First-principles data

crystal & case & functional & remark & result \\
\hline
gaseous Mn(CO)(N2) & name: carbonyl(dinitrogen)manganese & ωB97M-V//ωB97X-D3(BJ) & not checked against measurements; a ground state's spin is unsure; spin-contaminated & electron affinity (adiabatic) 0.82 eV \\
gaseous TaCl2(OH) & name: dichloro(hydroxo)tantalum & CCSD(T)//ωB97X-D3(BJ) & not checked against measurements; a ground state's spin is unsure & AEA (anion rearranges) 1.03 eV \\
gaseous BH2(OH2) & name: aquadihydridoboron & r2SCAN-D4//ωB97X-D3(BJ) & not checked against measurements; the neutral has a lower form; this method's vertical and adiabatic electronic energies are in an impossible order, so at least one is poor & adiabatic EA (anion relaxes to weakly associated fragments) 3.39 eV \\
gaseous W(CO)4 & name: tetracarbonyltungsten & PBE0-D3(BJ)//ωB97X-D3(BJ) & - & electron affinity (adiabatic) 2.03 eV \\
gaseous NbF4(OMe2) & name: (dimethyl ether)tetrafluoroniobium & ωB97M-V//ωB97X-D3(BJ) & not checked against measurements & adiabatic EA (anion relaxes to weakly associated fragments) 0.99 eV \\
gaseous ZnCpMe & name: (cyclopentadienyl)(methyl)zinc & CCSD(T)//ωB97X-D3(BJ) & not checked against measurements; the ion is at best metastable & AEA (anion rearranges) -0.33 eV; vertical electron detachment energy of the rearranged anion 0.88 eV \\
gaseous FeH & name: iron monohydride & r2SCAN-D4//ωB97X-D3(BJ) & - & electron affinity (adiabatic) 0.92 eV \\
gaseous Co(iPr-amd)2 & name: bis(N,N'-diisopropylacetamidinato)cobalt & ωB97M-V//ωB97X-D3(BJ) & not checked against measurements; the double hybrid and the other functionals disagree; the ion is at best metastable & electron affinity (adiabatic) -0.13 eV; VDE (anion) 0.53 eV \\
gaseous GaMe2(iPr-amd) & name: (N,N'-diisopropylacetamidinato)dimethylgallium & B2GP-PLYP-D3(BJ)//ωB97X-D3(BJ) & not checked against measurements; the ion is at best metastable; a dipole-bound anion wouldn't show in this basis & electron affinity (adiabatic) -0.89 eV \\
gaseous WFCl & name: chlorofluorotungsten & PBE0-D3(BJ)//ωB97X-D3(BJ) & not checked against measurements; a ground state's spin is unsure; this method's vertical and adiabatic electronic energies are in an impossible order, so at least one is poor & electron affinity (adiabatic) 1.63 eV; VDE (anion) 1.74 eV \\
gaseous ZnMe(tBu) & name: (tert-butyl)(methyl)zinc & CCSD(T)//ωB97X-D3(BJ) & not checked against measurements; more diffuse functions might bind the anion more; the ion is at best metastable & electron affinity (adiabatic) -0.36 eV; VDE (anion) 0.24 eV \\
gaseous PtMe2(NH2) & name: amidodimethylplatinum & ωB97M-V//ωB97X-D3(BJ) & not checked against measurements & electron affinity (adiabatic) 2.07 eV \\